{"compound": "anatase cell of 16 TiO2 units in which lanthanum replaces 1 of the titanium atoms and chlorine replaces 1 of the oxygen atoms", "system": "lowest-energy configuration found, zero stress, space group P1, axes of the ideal anatase cell with a ≤ b", "method": "PBEsol on r²SCAN+rVV10 geometries", "remark": "not checked against measurements", "mean Born effective charge of La along a [e]": 4.34, "mean Born effective charge of La along b [e]": 4.22, "mean Born effective charge of La along c [e]": 5.33, "mean Born effective charge of Ti along a [e]": 6.11, "mean Born effective charge of Ti along b [e]": 5.71, "mean Born effective charge of Ti along c [e]": 5.17}